Computed values

Within PBEsol on HSE06 geometries, the Cl-Ca pair (Cl_O–Ca_Ga) in beta-Ga₂O₃ (charge +1, spin 1/2, on the O site with 3 Ga at a mean 1.91 Å and the Ga site with 6 O at a mean 2.00 Å, about C1 symmetry, nucleus: Ga with 4 O at 1.81 to 1.91 Å, 1.91 Å from the atom with the most spin) (remark: the isotropic part lacks core polarization) is found to have a gallium-69 contact hyperfine constant of -62.0 MHz and a Ga-69 dipolar hyperfine constant A_dip (A∥ = A_iso + 2A_dip) of 1.78 MHz.